Calculated properties

PBEsol run on KBiTiO4 in P4/nmm finished: energy of formation = -2.2 eV per atom
LDA run on Ge2Y2Te5 in P-3m1, -1.5% uniaxial strain along [1-100], other dimensions held finished: hole mass (harmonic mean over directions) = 0.367 m_e, energy relative to the unstrained cell = 1.750 meV/atom, uniaxial stress, positive in tension = -1.286 GPa